With LAK ΔSCF on r²SCAN geometries, we obtain for a Zn atom (neighbours O at 1.92, 1.96 and 2.00 Å; H at 1.69 Å; nearest metal Zn at 3.01 Å; 1.69 Å from the defect) at interstitial H (charge -1; as H on metal; nearest metals Zn at 1.7 Å, Zn at 1.8 Å, In at 2.2 Å, Zn at 3.3 Å and Zn at 3.3 Å) in amorphous indium zinc oxide with an atomic In:Zn ratio of 1:1 (remark: not checked against measurements; a learned potential made the glass; usually not the lowest form at this charge; includes a lasting rearrangement of the glass; without the cell's charged background, about 0.2 eV higher per unit of positive charge) an E$_{B}$(Zn 2p) − ⟨E$_{B}$(Zn 2p, defect-free film)⟩ of 0.09 eV. With PBEsol, we obtain for a single In adatom on bare TiN(100) (unreacted with the surface) (remark: the same calculation in r2SCAN+rVV10 missed its lab check) a −E$_{ads}$, relative to the free atom (positive for stable adsorption) of 1.87 eV.